compound	symmetry	case	method	σ_true at 15% tensile strain [GPa]	σ_true at 17.5% tensile strain [GPa]	σ_true at 20% tensile strain [GPa]	σ_true at 22.5% tensile strain [GPa]	σ_true at 23.8% tensile strain [GPa]	σ_true at 25% tensile strain [GPa]
GaN	P63mc, hexagonal	wurtzite, [2-1-10] tension at a fixed hydrostatic pressure of 4 GPa, other stress components relaxed, stress and strain relative to the hydrostatic state	r2SCAN	33.1	36.0	38.3	39.3	39.5	39.4